CoMnNi4 (Pmm2), at 10 GPa
functional: DFT-PBEsol
electronic density of states near the Fermi level (within about 0.2 eV): 1.429 states/eV per atom
spin polarisation of the electronic states near the Fermi level: -4.83 %
largest single-site spin moment (m_max): 1.630 Bohr magnetons

AuTi3 (P4/mmm)
functional: optB88-vdW
electronic density of states near the Fermi level (within about 0.2 eV): 1.037 states/eV per atom
average band velocity magnitude at EF: 1.988 10⁵ m/s

AlCu4Rh (P4/mmm)
functional: r²SCAN+SOC
electronic density of states near the Fermi level (within about 0.2 eV): 0.472 states/eV per atom

GaHgS2 (I4/mcm)
functional: sX-LDA
electronic density of states near the Fermi level (within about 0.2 eV): 0.247 states/eV per atom

CuMoRu (I4mm)
functional: DFT-r2SCAN
electronic density of states near the Fermi level (within about 0.2 eV): 0.884 states/eV per atom
average band velocity magnitude at EF: 2.589 10⁵ m/s
direction-averaged Drude plasma frequency: 3.829 eV
Drude ħω_p (ab-plane component): 3.987 eV
ωp ∥ c: 3.489 eV
mean ρ0 × λ over crystal directions: 10.86 10⁻¹⁶ Ω m²

Co2KP2 (I4/mmm)
functional: DFT (LDA)
electronic density of states near the Fermi level (within about 0.2 eV): 0.409 states/eV per atom

TaTiSi2C4 (P3m1)
functional: HSEsol
electronic density of states near the Fermi level (within about 0.2 eV): 0.223 states/eV per atom
Hill shear modulus: 88.78 GPa
Young's modulus (Voigt–Reuss–Hill average): 234.1 GPa
elastic constant C11: 389.8 GPa
elastic constant C12: 129.7 GPa
elastic constant C13: 126.1 GPa

Sc3Ir2Ag (Cmmm)
functional: r²SCAN-L
electronic density of states near the Fermi level (within about 0.2 eV): 0.521 states/eV per atom